When KLaHf2O6 [Amm2] (starting from the Amm2 structure) is calculated with PW91, the electron band mass is 0.79 mₑ.